Computed values

## Sr₂CuFeO₃S (P4/nmm)
DFT-r2SCAN results
ΔH_f: -2.11 eV atom⁻¹

## Co3Ga (Pmmn), (100) surface, ending in Co3Ga over Co3Ga
DFT-r2SCAN results
site-projected magnetic moment of the outermost Co atoms: 1.90 μ_B

## ScCuSi (0001) (P-62m), top layer Sc₃Si, then Cu₃Si₂
DFT-r2SCAN results
work function: 3.85 eV

## La3AgO6 (P2/m), interstitial O
r2SCAN with HSE06 band edges results
no-phonon line energy for electron trapping by the defect in charge state +1: 1.42 eV
Franck-Condon shift d_FC for capture of an electron by a center of charge +1: 1.03 eV
mean phonon energy E_ph for capture of an electron by the +1 charge state: 45 meV
lower-bound estimate of the Huang–Rhys parameter S for electron trapping in charge state +1: 22.7
classical electron capture barrier ΔE_b (initial charge +1): 0.04 eV

## bixbyite In2O3 (Ia-3), C on O's site next to Hf on In's site
DFT-HSE06 results
total magnetic moment in charge state 0: 1 μ_B

## WO₂Cl₂ (Pmc2₁), Vac_Cl
r2SCAN+rVV10 with HSE06 band edges results
remark: further charges may be stable
(+/0) CTL above the VBM: 2.27 eV
(+/0) CTL below the CBM: 0.93 eV

## Ca₃Mn₂Si₃O₁₂ (001) (I4₁/a), top layer half a plane of CaSi, then O, from the bulk band edges
r2SCAN+U results
E_vac − E_VBM: 6.01 eV

## α-PbO2-type GeO₂, Vac_O⁰, O-rich
DFT-r2SCAN results
formation energy E_f: 4.93 eV

## Cu3PSe4 (I-42m), Tm on Cu's site, site 2a at 0 0 0, in the growth that favours it most
r2SCAN with HSE06 band edges results
remark: further charges may be stable
defect formation enthalpy with the Fermi energy at midgap: 2.72 eV

## LaCuₓAl₁₋ₓO₃ (x = 0.125) (R-3c), statistically disordered mixed crystal
DFT-r2SCAN results
ΔH_f: -3.44 eV atom⁻¹

## CrMn2GeC (I4/mcm), (101) surface, ending in Mn over CrGe, Mn and C and, on the other side, ending in C over Mn
DFT-r2SCAN results
surface energy averaged over both terminations: 1.79 J/m²
average isotropic surface stress (positive = tensile): 0.2 N/m

## Ba2MgAs2 (Cmc21), interstitial Mg
r2SCAN+rVV10 with HSE06 band edges results
remark: further charges may be stable
(2+/0) CTL above the VBM: 1.16 eV
(2+/0) CTL below the CBM: 0.30 eV

## inverse spinel Zn2SnO4 (Imma), N on O's site, site 8i at 0.23 0.25 0.0
r2SCAN with HSE06 band edges results
(0/-) CTL above the VBM: 1.55 eV
(0/-) CTL below the CBM: 1.26 eV

## LaAg₂ (011) (Imma), top layer LaAg, then Ag
DFT-r2SCAN results
γ_surf: 0.84 J/m²

## BaPd2P4 (I4/mmm), (101) surface, ending in half a plane of Ba over Pd
DFT-r2SCAN results
γ_surf: 0.67 J/m²

## YTe2 (P4/nmm), (100) surface, ending in YTe2 over YTe2
r2SCAN+rVV10 results
γ_surf: 0.57 J/m²

## Ga8As7P (F-43m), Ga vacancy, site 16e at 0.13 0.13 0.13, in the growth that favours it most
r2SCAN with HSE06 band edges results
defect formation enthalpy with the Fermi energy at midgap: 2.33 eV

## In₂Te₃ (R-3m)
r2SCAN+rVV10 results
exfoliation energy per unit area: 21.1 meV Å⁻²
E_exfol/atom: 67 meV per atom
monolayer density of states at the Fermi level: 0.31 per eV per atom
Φ_monolayer: 5.63 eV
layer thickness d (between outermost atomic centres): 6.99 Å

## Ag₄HgSi₂S₇ (Cc)
DFT-r2SCAN results
theoretical band gap E_g: 1.33 eV

## Sr2Ni3CuSi2 (P3m1), (0001) surface, ending in half a plane of Sr over Ni and, on the other side, ending in half a plane of Sr over Cu
DFT-r2SCAN results
surface energy averaged over both terminations: 1.06 J/m²
average isotropic surface stress (positive = tensile): 0.7 N/m

## L12 FeNi3 (Pm-3m), neutral Ni vacancy, Ni-rich
DFT-r2SCAN results
unrelaxed E_form: 1.84 eV
change in net magnetisation: -0.8 μ_B

## SrIn₂S₄ (Fddd), S_In, 32h position, fractional coordinates 0.09, 0, 0.95
r2SCAN+rVV10 with HSE06 band edges results
emission FWHM at 300 K for electron capture in charge state 0: 0.44 eV

## EuZnGe (10-10) (P6₃/mmc), top layer half a plane of Eu, then ZnGe
DFT-r2SCAN results
site-projected magnetic moment of the outermost Eu atoms: 6.84 μ_B

## ScNi₄Sn (100) (F-43m), top layer half a plane of Sc, then 2 Ni
DFT-r2SCAN results
azimuthally averaged tensile surface stress: 1.5 N/m